DFT results

crystal	symmetry	system	functional	result	experiment
Fe2CoMn2Ni	P4mm	-	DFT (r2SCAN)	volumetric mass density 7.518 g/cm^3; average distance from each atom to its closest neighbor 2.544 Å; cell length a 2.658 Å; cell parameter along the c axis 10.60 Å; avg. NN distance at the Mn site (12 neighbors) 2.642 Å	-
HfPt2B2	I4/mmm	-	DFT (r2SCAN)	volumetric mass density 15.63 g/cm^3; average distance from each atom to its closest neighbor 2.161 Å; cell length a 3.723 Å; cell parameter along the c axis 9.045 Å; avg. NN distance at the Pt site (4 neighbors) 2.342 Å	-
Lu2PdZnO6	R-3	-	hybrid DFT (HSE06)	volumetric mass density 8.740 g/cm^3; average distance from each atom to its closest neighbor 2.031 Å; cell length a 5.505 Å; cell parameter along the c axis 13.42 Å; mean bond length at the Lu site for 6-fold coordination 2.272 Å	-
MgZn2O3	Imm2	-	DFT (r2SCAN)	volumetric mass density 4.750 g/cm^3; average distance from each atom to its closest neighbor 1.966 Å; cell length a 3.234 Å; cell parameter along the b axis 9.673 Å; cell parameter along the c axis 4.539 Å; minimum pair distance r_min around Zn sites 1.977 Å	-
SrIn5	F-43m	-	DFT-PBEsol	volumetric mass density 6.615 g/cm^3; average distance from each atom to its closest neighbor 3.254 Å; cell length a 8.726 Å; average distance from the In site to the atoms in its nearest-neighbour shell 3.314 Å	-
Pt2Si	Fm-3m	-	DFT (r2SCAN)	volumetric mass density 15.01 g/cm^3; average distance from each atom to its closest neighbor 2.468 Å; cell length a 5.699 Å; avg. NN distance at the Pt site (4 neighbors) 2.468 Å	Pt2Si (I4/mmm): density = 16.268 g/cm³ (X-ray)
Ta3Pd	Cmmm	-	DFT (r2SCAN)	volumetric mass density 15.72 g/cm^3; average distance from each atom to its closest neighbor 2.769 Å; cell length a 3.478 Å; cell parameter along the b axis 4.451 Å; cell parameter along the c axis 8.862 Å; avg. NN distance at the Pd site (14 neighbors) 2.970 Å	-
Hf2NbIn	P4/mmm	-	DFT-PBEsol	volumetric mass density 11.58 g/cm^3; average distance from each atom to its closest neighbor 2.942 Å; cell length a 3.482 Å; cell parameter along the c axis 6.677 Å; avg. NN distance at the Hf site (14 neighbors) 3.173 Å	-
ordered Mg0.25Cd0.75Se0.25Te0.75	Amm2	-	DFT-PBEsol	volumetric mass density 5.283 g/cm^3; average distance from each atom to its closest neighbor 2.711 Å; cell length a 4.515 Å; cell parameter along the b axis 9.014 Å; cell parameter along the c axis 12.72 Å; avg. NN distance at the Cd site (4 neighbors) 2.763 Å	-
KBe2BO3F2	R32	-	DFT (r2SCAN)	volumetric mass density 2.440 g/cm^3; average distance from each atom to its closest neighbor 1.589 Å; cell length a 4.426 Å; cell parameter along the c axis 18.52 Å; avg. NN distance at the K site (6 neighbors) 2.742 Å	density = 2.4 g/cm³ (single crystal), a = 4.427, c = 18.744 Å
Ni3AgN	Pm-3m	-1.5% biaxial strain in the (001) plane	DFT (r2SCAN)	volumetric mass density 9.226 g/cm^3; average distance from each atom to its closest neighbor 2.033 Å; shortest Ag–neighbor distance in the first coordination shell 2.641 Å; longest Ag–X distance (X = first-shell neighbor) 2.680 Å; relative change in the (001) interplanar spacing 1.381 %	-
Rb2SeCl4IBr	I4mm	-	DFT (r2SCAN)	volumetric mass density 3.452 g/cm^3; average distance from each atom to its closest neighbor 2.760 Å; cell length a 7.489 Å; cell parameter along the c axis 10.27 Å; mean nearest-neighbour distance of Br 2.625 Å; mean nearest-neighbour distance of I 2.761 Å	-
Mg2Ge2P3N	C2	-	DFT (r2SCAN)	volumetric mass density 3.318 g/cm^3; average distance from each atom to its closest neighbor 2.117 Å; cell length a 11.15 Å; cell parameter along the b axis 5.542 Å; cell parameter along the c axis 5.466 Å; lattice angle β of the conventional cell 117.0 °	-
NaMgLaAg	F-43m	-	DFT (r2SCAN)	volumetric mass density 4.531 g/cm^3; average distance from each atom to its closest neighbor 3.271 Å; cell length a 7.554 Å; avg. NN distance at the Na site (8 neighbors) 3.271 Å	-
Re3Sn	Pm-3n	-	DFT (r2SCAN)	volumetric mass density 17.58 g/cm^3; average distance from each atom to its closest neighbor 2.594 Å; cell length a 5.039 Å; avg. NN distance at the Re site (14 neighbors) 2.928 Å	-
K4AuBr2Cl	P2/m	-	DFT (r2SCAN)	volumetric mass density 3.242 g/cm^3; average distance from each atom to its closest neighbor 3.248 Å; cell length a 8.014 Å; cell parameter along the b axis 4.616 Å; cell parameter along the c axis 8.050 Å; lattice angle β of the conventional cell 109.3 °	-